{"formula": "Ag₃CaSr₂(101̄0)", "sg": "P3̄m1", "case": "13.9 Å thick film", "xc": "LDA", "density of states within about 0.2 eV of the Fermi level [states/eV per atom]": 0.785}
{"formula": "Co₃Ni₂Pt", "case": "(001) film, thickness: approx. 10 Å", "xc": "rev-vdW-DF2", "work function [eV]": 4.98}
{"formula": "Al₂Cu₂IrNiTi₂", "sg": "P4̄m2", "case": "Cd substituting for Cu (Cd_Cu) (site 1 of 2), 1 in every 8 substituted", "xc": "rev-vdW-DF2", "remark": "doubtful: it includes the strain energy of another functional's geometry", "substitution energy [eV]": 1.42}
{"formula": "RaSrBr4", "sg": "R-3m", "xc": "HSE06", "theoretical widest gap near the Fermi level [eV]": 5.262, "theoretical gap between filled and empty levels [eV]": 5.262}